Simulation summary

Formula & Space group & Functional & Remark & Mean electron mass [m_e] \\
\hline
Na2BeGeSe4 & No. 82 & HSE & doubtful & 0.28 \\